Simulation summary

rhombohedral CsRbHCl (space group R3m, no. 160), (0001) biaxial strain, ε∥ = +1.6%, ε⊥ = 0
functional: DFT-PBEsol
strain energy: 1.393 meV atom⁻¹
average in-plane stress (tensile positive): 0.405 GPa